compound  system  method  remark  band velocity relative to the undoped band's (corrected for the array's band folding, conduction band, at the level that one electron per dopant would reach)  spectral weight kept by the unfolded band (conduction band, at the level that one electron per dopant would reach) [%]  share of the band on C (conduction band, at the level that one electron per dopant would reach) [%]  share of the band on the replaced atom before doping (conduction band, at the level that one electron per dopant would reach) [%]
1.56 at.% C-substituted Ge (Fd-3m, impurity density 6.8×10²⁰ cm⁻³)  periodically repeated neutral dopants, lattice constants fixed at the undoped r2SCAN values, no SOC, L-point conduction band edge  HSE06 on r²SCAN geometries  not checked against measurements  0.90  75  5.5  1.6